Calculated properties

| crystal | system | theory | remark | result |
|---|---|---|---|---|
| ThN(111) (Fm-3m)/MoTe2(0001) (P6_3/mmc) Schottky contact | - | r2SCAN+rVV10 with HSE06 band edges | this method failed a lab check: a barrier's change between two metals on one substrate | Schottky barrier to the conduction band 0.28 eV; Schottky barrier to the valence band 0.93 eV |
| MoP(10-10) (P-6m2)/GaN(100) (F-43m) Schottky contact | - | r2SCAN+rVV10 with HSE06 band edges | this method failed a lab check: a barrier's change between two metals on one substrate | Schottky barrier to the conduction band 0.63 eV; Schottky barrier to the valence band 2.37 eV |
| amorphous Hf0.6Si0.4O2 on monolayer WSe2 | - | r2SCAN with hybrid band edges | a learned potential made the glass; this method failed its lab check | conduction-edge offset (Hf0.6Si0.4O2 minus WSe2) 1.664 eV; valence-edge offset (barrier for holes from WSe2 into Hf0.6Si0.4O2) 3.944 eV |
| a-TaO2.14N0.24–InAlAs2 interface | - | r2SCAN with hybrid band edges | a learned potential made the glass; this method failed its lab check | conduction-edge offset (TaO2.14N0.24 minus InAlAs2) 0.76 eV; valence-edge offset (barrier for holes from InAlAs2 into TaO2.14N0.24) 2.661 eV |
| P substituting for Si at the C54-TiSi2(010)/Si(001) interface | 1.35·10¹⁴ at./cm² | r2SCAN meta-GGA | a nearly equal site gives another shift; an idealized interface; this method failed its lab check | ΦBn 0.27 eV; Schottky barrier height for holes 0.51 eV |
| ZrTe(11-20) (P-6m2)/BaF2(111) (Fm-3m) Schottky contact | - | r2SCAN+rVV10 with HSE06 band edges | this method failed a lab check: a barrier's change between two metals on one substrate | Schottky barrier to the conduction band 1.97 eV; Schottky barrier to the valence band 6.87 eV |
| In(101) on Zr-ended SrZrO3(101) (orthorhombic perovskite structure) | - | r2SCAN+rVV10 with HSE06 band edges | - | Schottky barrier to the conduction band 1.54 eV |
| I4/mmm WSi2(110) on Fm-3m K2PdCl6(111) | - | r2SCAN+rVV10 with HSE06 band edges | this method failed a lab check: a barrier's change between two metals on one substrate | Schottky barrier to the conduction band 0.54 eV; Schottky barrier to the valence band 1.60 eV |
| Zr2Rh on Ge(110) | - | r2SCAN with HSE06 band edges | this method failed its lab check | Schottky barrier to the conduction band 0.56 eV; Schottky barrier to the valence band 0.09 eV |
| VPt/Ge(001) stack | - | r2SCAN with HSE06 band edges | this method failed its lab check | Schottky barrier to the conduction band 0.63 eV; Schottky barrier to the valence band 0.02 eV |
| WRh3/AlP(110) stack | - | r2SCAN with HSE06 band edges | this method failed its lab check | Schottky barrier to the conduction band 0.69 eV; Schottky barrier to the valence band 1.57 eV |
| NbAu2(10-11) (P6/mmm)/SiO2(100) (P4_12_12) Schottky contact | - | r2SCAN+rVV10 with HSE06 band edges | this method failed a lab check: a barrier's change between two metals on one substrate | Schottky barrier to the conduction band 3.31 eV; Schottky barrier to the valence band 4.25 eV |
| WC/AlGaN2(10-10) stack | - | r2SCAN with HSE06 band edges | this method failed its lab check | Schottky barrier to the conduction band 2.04 eV; Schottky barrier to the valence band 2.14 eV |
| CrB(111) (Cmcm)/Mg2V2O7(001) (P-1) Schottky contact | - | r2SCAN+rVV10 with HSE06 band edges | this method failed a lab check: a barrier's change between two metals on one substrate | Schottky barrier to the conduction band 0.55 eV; Schottky barrier to the valence band 3.67 eV |
| W2C(111) (Pbcn)/Ca3SnO(110) (Pm-3m) Schottky contact | - | r2SCAN+rVV10 with HSE06 band edges | this method failed a lab check: a barrier's change between two metals on one substrate | Schottky barrier to the conduction band 0.53 eV; Schottky barrier to the valence band -0.29 eV |
| VB/InAs(001) stack | - | r2SCAN with HSE06 band edges | this method failed its lab check | Schottky barrier to the conduction band -0.34 eV; Schottky barrier to the valence band 0.59 eV |
| ZrGe/6H-SiC(000-1) stack | - | r2SCAN with HSE06 band edges | this method failed its lab check | Schottky barrier to the conduction band 0.92 eV; Schottky barrier to the valence band 1.99 eV |
| LaSi/AlGaAs2(110) stack | - | r2SCAN with HSE06 band edges | this method failed a lab check: a barrier's change between two contacts on one III–V crystal; this method failed a lab check: a barrier's change between two nitrides or other such compounds on Si or Ge | Schottky barrier to the conduction band 0.96 eV; Schottky barrier to the valence band 0.78 eV |
| TiCu2Al/Ge(001) stack | - | r2SCAN with HSE06 band edges | this method failed its lab check | Schottky barrier to the conduction band 0.32 eV; Schottky barrier to the valence band 0.33 eV |
| fluorite-type CaF2(110)–Bi(0001) interface | - | r2SCAN+rVV10 with HSE06 band edges | - | Schottky barrier to the conduction band 5.11 eV |
| TiSi2/AlP(001) stack | - | r2SCAN with HSE06 band edges | this method failed a lab check: a barrier's change between two contacts on one III–V crystal; this method failed a lab check: a barrier's change between two nitrides or other such compounds on Si or Ge | Schottky barrier to the conduction band 0.63 eV; Schottky barrier to the valence band 1.63 eV |
| P4/mmm FePt(001) on Fm-3m GeTe(100) | - | r2SCAN+rVV10 with HSE06 band edges | this method failed a lab check: a barrier's change between two metals on one substrate | Schottky barrier to the conduction band 0.70 eV; Schottky barrier to the valence band -0.42 eV |
| Ti5Al2C3(0001) (R-3m)/MoS2(0001) (P6_3/mmc) Schottky contact | - | r2SCAN+rVV10 with HSE06 band edges | this method failed a lab check: a barrier's change between two metals on one substrate | Schottky barrier to the conduction band 0.52 eV; Schottky barrier to the valence band 0.93 eV |
| Co(110) (Fm-3m)/TiS3(001) (P2_1/m) Schottky contact | - | r2SCAN+rVV10 with HSE06 band edges | this method failed a lab check: a barrier's change between two metals on one substrate | Schottky barrier to the conduction band 0.19 eV; Schottky barrier to the valence band 0.89 eV |
| ScB12(110) (Fm-3m)/ZrO2(110) (Fm-3m) Schottky contact | - | r2SCAN+rVV10 with HSE06 band edges | this method failed a lab check: a barrier's change between two metals on one substrate | Schottky barrier to the conduction band 1.50 eV; Schottky barrier to the valence band 3.49 eV |
| PtGe2/InGaP2(110) stack | - | r2SCAN with HSE06 band edges | this method failed a lab check: a barrier's change between two contacts on one III–V crystal; this method failed a lab check: a barrier's change between two nitrides or other such compounds on Si or Ge | Schottky barrier to the conduction band 1.18 eV; Schottky barrier to the valence band 0.55 eV |
| TiTe on 6H-SiC(000-1) | - | r2SCAN with HSE06 band edges | this method failed its lab check | Schottky barrier to the conduction band 0.47 eV; Schottky barrier to the valence band 2.44 eV |
| Ni2Si(001) (Pnma)/FeGa3(101) (P4_2/mnm) Schottky contact | - | r2SCAN+rVV10 with HSE06 band edges | this method failed a lab check: a barrier's change between two metals on one substrate | Schottky barrier to the conduction band 0.52 eV; Schottky barrier to the valence band 0.41 eV |
| a-Al0.9La0.1O1.5–ML MoTe2 interface | - | r2SCAN with hybrid band edges | a learned potential made the glass; this method failed its lab check | conduction-edge offset (Al0.9La0.1O1.5 minus MoTe2) 1.752 eV; valence-edge offset (barrier for holes from MoTe2 into Al0.9La0.1O1.5) 3.939 eV |
| Cu3Au(111)–ML SnS interface | - | r2SCAN+rVV10 with HSE06 band edges | this method failed a lab check: a barrier's change between two contacts, against spectra | Schottky barrier to the conduction band 1.036 eV; Schottky barrier to the valence band 1.102 eV |
| NbGe2/N-terminated diamond(110) stack | - | r2SCAN with HSE06 band edges | this method failed its lab check | Schottky barrier to the conduction band 2.89 eV; Schottky barrier to the valence band 2.41 eV |
| Fm-3m HfB12(100) on P4/nmm WO3(001) | - | r2SCAN+rVV10 with HSE06 band edges | this method failed a lab check: a barrier's change between two metals on one substrate | Schottky barrier to the conduction band -0.65 eV; Schottky barrier to the valence band 2.32 eV |